compound; symmetry; case; theory; remark; result
aqueous-phase reaction of OH⁻ with Si(OH)3-SiH3 (Si cluster model) that breaks the Si-Si bond; -; extra explicit waters: 2, etchant: 1 M, mechanism: associative; DLPNO-CCSD(T)/CBS//B3LYP-D4 plus ωB97M-V/SMD solvation; this method missed its lab check; G(product complex) − G(separated reactants) at 25 °C -124.7 kJ/mol
a-InGaZnO (In:Ga:Zn = 1:3:6); -; "Zn atom (neighbours O at 1.97, 2.08 and 2.09 Å; H at 1.56 Å; nearest metal Ga at 2.97 Å; 1.56 Å from the defect) at interstitial H (charge -1; as H on metal; nearest metals Zn at 1.6 Å, Ga at 2.4 Å, Zn at 2.8 Å, Zn at 2.9 Å and Zn at 3.0 Å)"; DFT (r2SCAN); "such values missed their lab check; a learned potential made the glass; usually not the lowest form at this charge"; "nuclear quadrupole coupling constant C_Q of ⁶⁷Zn 27.9 MHz; EFG tensor asymmetry 0.80"
Ir; Fm-3m; migration of a substitutional Co impurity atom into a neighboring V_Ir, 2.72 Å hop along (0, 0.5, 0.5) in fractional coordinates; r2SCAN + a wind-force scattering model; "this method missed its lab check; the saddle point is unconfirmed; rough, as its electronic state may switch along the path; its sign is often wrong in transition metals"; K (= Z*_w·ρ, j ∥ jump direction, negative along the electron flow) 40 uOhm cm
anatase-phase TiO2 in which silicon replaces 1 of the titanium atoms in 8 formula units; -; (101) film at -2% biaxial strain, space group Cm, the ideal anatase cell's axes; DFT-PBEsol; "not checked against measurements; includes local shifts around the defects"; "average polar shift of Ti in the a direction 0.004 Å; average polar shift of Ti in the b direction 0.000 Å; mean polar off-centring of titanium along the c axis 0.010 Å; ionic polarization calculated from formal charges 1.8 μC cm⁻²"
SiO2 (amorphous, 4.1 surface OH per nm²); -; "Si atom (in C7H18NSi, which has no bond to the surface; bonded to N and 3 C) of reacted trimethyl(pyrrolidino)silane (turned into C7H18NSi (with H from the slab, with no bond to the surface)), adsorbed at a surface density of 0.69 × 10¹⁴ per cm²"; PBEsol ΔSCF on r2SCAN+rVV10 geometries; "not checked against measurements; one small patch, and a learned potential made the glass; the surface is metastable, as it has a lower form; other products may be lower"; core-level Si 2p3/2 binding-energy shift (relative to Si bonded to N and 3 C in gaseous SiMe3(NC4H8)) 1.28 eV
H-transfer step from adsorbed N2H4 to the Mo(110) surface, N2H4* → NH2NH* + H*; -; -; harmonic transition-state theory on rev-vdW-DF2; this method missed its lab check on barriers; "log₁₀ of the forward rate constant k_f (s⁻¹) at 200 °C 8.2; log₁₀ of the forward rate constant k_f (s⁻¹) at 300 °C 9.0; log₁₀ of the forward rate constant k_f (s⁻¹) at 400 °C 9.6; 300 °C reverse rate constant per site at unit coverages, log10(k/s⁻¹) -2.6; common logarithm of the reaction probability per molecule striking the surface from the gas at 300 °C 0.0"
fluorine incorporated in place of oxygen in a low-density amorphous InGaZnO4 network (mass density 4.75 g/cm³); -; oxygen position formerly bound to gallium (1.83 Å), zinc (2.00 Å) and indium (2.06 Å); HISS; "a learned potential made the glass; not checked against measurements; one site in one model; includes a lasting rearrangement of the glass"; transition level (−/+) below E_c 0.18 eV
MgAl2O4 (amorphous); -; reaction Al-O + H2O → Al-OH + H-O of one molecule with one Al-O bond, scission of one typical 1.82 Å bond, first shell of attacked Al: 5 O, of departing O: 2 Al + 1 Mg, O-centered angles involving this bond 98° and 116°; rev-vdW-DF2 on r2SCAN+rVV10 geometries; "the same calculation in r2SCAN+rVV10 missed its lab check on reaction energies; a learned potential made the glass; other bonds change too; the search is unsure in glasses with a metal; the molecule falls apart with no barrier; includes a lasting rearrangement of the glass"; E(product) − E(empty glass) − E(free molecule) 0.46 eV
wurtzite Al0.67Sc0.33N with 8.33% Ga on the cation sublattice; -; fully relaxed Al28Sc16Ga4N48 supercell, one special quasi-random structure; DFT-PBEsol; -; "static dielectric constant in the c-plane, strain-clamped 10.15; ε_∥(0) for E ∥ c at fixed strain 14.00"
gas-phase reaction Sr(Me-amd)2 + H2O → Sr(OH)(Me-amd) + HMe-amd; -; Me-amd: N,N'-dimethylacetamidinato; transition-state theory on r2SCAN-D4//PBE0-D3(BJ); "not checked against measurements; the saddle lies below the separated products; the reactants first form a complex; the barrier from the reactants' complex may be much higher"; "log10 of the effective first-order rate constant in s⁻¹ for 100 Pa of coreactant at 200 °C 5.8; log10 of the effective first-order rate constant in s⁻¹ for 100 Pa of coreactant at 300 °C 6.4; log10 of the effective first-order rate constant in s⁻¹ for 100 Pa of coreactant at 400 °C 6.9"
gas-phase dissociative ionization e⁻ + Ga(SiMe3)Cl2 → GaCl2 + SiMe3⁺ + 2 e⁻; -; -; PBE0-D3(BJ)//ωB97X-D3(BJ); not checked against measurements; thermochemical reaction threshold ΔE(0 K) 9.29 eV
alpha-Al2O3; R-3c; C on Al's site, charge +3, spin 1, about C1 symmetry, nucleus: O with 3 Al at 1.79 to 1.86 Å, 2.67 Å from the atom with the most spin; hybrid DFT (HSE06); -; "¹⁷O Fermi contact term -4.64 MHz; ¹⁷O axial hyperfine parameter b with A∥ = a + 2b -3.19 MHz; e²qQ/h for ¹⁷O 3.69 MHz; asymmetry parameter of the electric-field-gradient (EFG) tensor 0.32; spin-up minus spin-down electron count in the atom's Voronoi cell 0.043 electrons; spin-up minus spin-down s occupation in the atom's PAW sphere 0.002 electrons"
amorphous In-Ga mixed oxide with a molar In-to-Ga ratio of 2:1; -; "O vacancy (charge +1; the missing O was bonded to 2 In and 2 Ga; nearest metals In at 1.8 Å, Ga at 2.0 Å, In at 2.3 Å, Ga at 2.8 Å and Ga at 3.4 Å)"; LAK on r2SCAN geometries; "not checked against measurements; a learned potential made the glass; it may ionize in a larger cell; this form is never the stable one in HSE06"; "standard deviation of the full EPR spectrum due to In, Ga and H hyperfine splittings 305.0 mT; rms EPR linewidth ΔB_rms (whole pattern, In, Ga and H hyperfine structure, top-contributing nucleus left out) 42.2 mT; fractional spin participation ratio in a supercell of approximately 180 atoms 0.054"
isolated Y⁰–Hg⁰ atom pair; -; lowest-energy state found, separate α and β spatial orbitals; scalar-relativistic r2SCAN; -; "net number of unpaired spins at a separation of 1.4 Å 3; net number of unpaired spins at a separation of 1.5 Å 3; net number of unpaired spins at a separation of 1.6 Å 3; net number of unpaired spins at a separation of 1.8 Å 3; net number of unpaired spins at a separation of 2 Å 3; net number of unpaired spins at a separation of 2.2 Å 3"
MoO2ClBr⁺ → O⁺ + MoOClBr in the gas phase; -; -; ωB97M-V//ωB97X-D3(BJ); not checked against measurements; energy change on dissociation at 0 K 8.40 eV
(Al, F) co-substituted perovskite SrHfO3 (1 Al on Hf sites and 1 F on O sites per 8 formula units); -; minimum-energy configuration among those sampled, fully optimized, P1 symmetry, a ≤ b ≤ c in pseudocubic notation, monodomain, clamped-cell response at 0 K; DFT (LDA); the same calculation in r2SCAN+rVV10 missed its lab check; "smallest principal value of the zero-frequency dielectric tensor 22.8; middle eigenvalue of ε_static 24.9; max. principal static k-value 34.7"